Simulation summary

| crystal | symmetry | system | functional | remark | result | expt. |
|---|---|---|---|---|---|---|
| tetragonal Ag2MgSiTe4 | I-42m, #121 | - | r2SCANh | - | static dielectric constant 9.2 | - |
| orthorhombic Sr3Au | Cmcm, #63 | - | DFT (r2SCAN) | - | volume 41.5 Å³ per atom | - |
| rhombohedral Ca3Ga2O6 | R-3m, #166 | - | r2SCAN+rVV10 | - | volume 14.4 Å³ per atom | - |
| trigonal YHf2N3 | P-3m1, #164 | - | the Boltzmann equation for a metal (on r2SCAN's electron-phonon coupling, with PBEsol's spin-orbit correction) | - | mean free path of electrons at 300 K in r2SCAN, with any correction for spin-orbit coupling 6.9 nm; phonon-limited resistivity at 300 K 15.62 μΩ cm; resistivity at 300 K of a square wire 8 nm wide in r2SCAN, with any correction for spin-orbit coupling 28.5 μΩ cm; Drude lifetime of the electrons at 300 K in r2SCAN, with any correction for spin-orbit coupling 6.8 fs; ratio of the highest to the lowest resistivity by direction in r2SCAN, with any correction for spin-orbit coupling 1.05; phonon-limited resistivity at 300 K along the best direction in r2SCAN, with any correction for spin-orbit coupling 15.11 μΩ cm | - |
| ZrSnO4 | Cmmm | - | DFT (r2SCAN) | - | lattice thermal conductivity in its best direction at 300 K by the Boltzmann equation in r2SCAN 39.19 W/(m K) | - |
| hexagonal HoPdZn | P-62m, #189 | - | DFT (r2SCAN) | - | volume 19.1 Å³ per atom | - |
| orthorhombic Sc7In3 | Immm, #71 | - | DFT-PBEsol | the magnetic order is undecided | magnetic moment 0.23 μB per atom | - |
| monoclinic V6SiC3 | P21/m, #11 | - | r2SCAN, from the optical spectrum | - | plasma energy of the free electrons 2.64 eV | - |
| orthorhombic SrCaGe | Pnma, #62 | - | r2SCANh | - | magnetic moment 0.00 μB per atom | - |
| lanarkite (Pb2O(SO4)) | - | - | DFT (r2SCAN) | - | formation energy -1.52 eV per atom | formation enthalpy -1182 kJ/mol (lanarkite, 298 K) |
| SrCaTiNbO6 | F-43m | - | DFT (r2SCAN) | - | magnetic moment 0.00 μB per atom | - |
| Sr3Ga3N5 | C2/c | - | DFT (r2SCAN) | - | formation energy -0.74 eV per atom | - |
| tetragonal Ta2W3Re2 | I4/mmm, #139 | - | DFT (r2SCAN) | - | density 18.96 g/cm³; energy above competing phases 98 meV/atom; cohesive energy 8.03 eV/atom; states at Fermi level 0.44 per eV per atom | - |
| monoclinic TaSbO5 | C2/c, #15 | - | r2SCAN+rVV10 | - | formation energy -2.31 eV per atom | - |
| LaAgOSe | P4/nmm | - | DFT (r2SCAN) | - | density 7.07 g/cm³; energy above competing phases -46 meV/atom; cohesive energy 5.26 eV/atom | - |
| tetragonal CaAc2Ge2 | P4/mbm, #127 | (201) face | r2SCAN+rVV10 | - | surface energy 1.09 J/m² | - |